DFT results

gas-phase dissociation Mg(NHMe)(NEtMe) → Mg(NHMe) + NEtMe
functional: PBE0-D3(BJ)//ωB97X-D3(BJ)
remark: not checked against measurements
bond dissociation energy at 0 K: 2.74 eV

hydroxylated α-Al2O3(0001), with 15.3 bridging OH per nm², band of the O-H stretch of OH bonded to Hf (3 modes per cell) at the reacting site before the step O-H* + O-Hf(OH)3* → (O)2Hf(OH)2* + H2O (earlier: HfCl4 binds at O-H and loses Cl as HCl, then H2O replaces the grafted group's Cl with OH, releasing HCl (three times)), 1.4 nm² cell
functional: rev-vdW-DF2
mean length of the stretching bonds: 0.969 Å

van der Waals stack of 4 WS2 layers ordered AbA, BcB, CaC, AbA from the bottom up, registry given bottom first, anions in caps
functional: optB86b-vdW
remark: not checked against measurements; this method probably binds layers somewhat too strongly
interlayer binding energy (per interface): 25.06 meV/Å²

intermediate in the aqueous oxidation of the Si-Si bond of SiH-Si at a corner of a ten-atom cage cut from silicon and capped with H, as on a (111) face (a cluster model of silicon) by H2O2 with NH3, 3 further explicit waters, etchant at 1 mol/L, its parts already together, multistep oxidation; at this point: with the bond whole
functional: ωB97M-V/SMD//B3LYP-D4
Si-Si Wiberg bond order (bond to the leaving group): 0.92
intrinsic atomic orbital charge on the central Si: -0.01 e
intrinsic atomic orbital charge on the leaving Si: 0.50 e